Formula, Space group, Functional, Remark, Highest optical phonon frequency at Γ [1/cm]
Al2La6O, Fm-3m, HISS, without LO-TO splitting, 307